Within r2SCAN with spin-orbit coupling, CdBe3Te4 in P-4m2 is found to have a r²SCAN band gap including spin–orbit coupling of 1.93 eV.